Computed values

* BaLaNiPaO6 (space group Pc), (011) surface: r2SCAN+U surface formation energy 0.9 J m⁻²
* CaGd2BeAl2Si2O12 (space group I41/acd): DFT-HSE06 E$_{f}$ -3.1 eV/atom
* trigonal indium chromium titanium nitride In$_{2}$Cr$_{2}$Ti$_{4}$N$_{5}$ (space group P$\bar{3}$m1, No. 164): DFT-r2SCAN D$_{calc}$ 6.46 g cm⁻³, energy relative to competing phases 57 meV per atom, cohesive energy E$_{c}$ 5.46 eV/atom, DOS at the Fermi level 0.37 per eV per atom
* triclinic magnesium cadmium gallium selenide Mg$_{5}$Cd$_{3}$GaSe$_{9}$ (space group P1, No. 1), start: r²SCAN: GW (G₀W₀@r2SCAN) computed energy gap 1.5 eV